Compound & Space group & Case & Method & Remark & Result \\
\hline
Bi2S2ICl & Pmn21 & - & DFT-LDA & - & calculated energy band gap 1.62 eV \\
WSSe & P-3m1 & -2% biaxial strain in the (0001) plane & PBE+D3(BJ) & - & cell parameter a 3.150 Å; c-axis lattice parameter 25.08 Å; mass per unit volume 9.090 g/cm³; average distance from each atom to its closest neighbor 2.440 Å; d_min(Se–first shell) 2.519 Å; maximum first-shell Se–neighbour separation r_max 2.519 Å \\
W-Mn-Pt compound W3Mn3Pt2 & P-6m2 & -3% biaxial strain in the (11-20) plane & LAK & - & calculated energy band gap 0.00 eV \\
molybdenum indium telluride Mo3InTe3 & P63/m & - & DFT-LDA & - & Voigt–Reuss–Hill shear modulus 28.02 GPa; VRH-averaged elastic modulus E 70.00 GPa; C11 53.73 GPa; C12 21.73 GPa; C13 32.48 GPa; C33 217.8 GPa \\
ZnSnO3 (zinc metastannate) & C2/m & - & GGA-PBEsol & - & cell volume per atom 12.2 Å³ per atom \\
TaNb3N4 & Pmm2 & - & PET-OMAD-S (machine-learned potential) & - & incompressibility 299 GPa \\
MnNi3Al2 & P4/mmm & -1.5% uniaxial strain along [100] & GGA-PBEsol & - & net spin moment 0.70 μ_B/atom \\
InAl5AsSb5 & Cm & - & r2SCAN meta-GGA & - & ΔEf -0.29 eV/atom \\
lanthanum silicide La3Si2 & P4/mbm & -0.5% biaxial strain in the (110) plane & GGA-PBE & - & cell volume per atom 27.8 Å³ per atom \\
Hf3Si3N8 & R3 & - & GGA-PBEsol & without LO-TO splitting & highest-frequency Γ mode without LO–TO splitting 898 cm⁻¹ \\
yttrium tantalum oxide Y3TaO7 & Cmcm & on the lattice of Sc3TaO7 & GGA-PBEsol & - & average distance from each atom to its closest neighbor 2.035 Å; mean radius of the first coordination shell around the yttrium site 2.237 Å \\
Cs4NaLiSb2Cl12 & I4/mmm & -3% uniaxial strain along [001], other dimensions held & RPBE & - & calculated direct gap Eg,dir 1.228 eV \\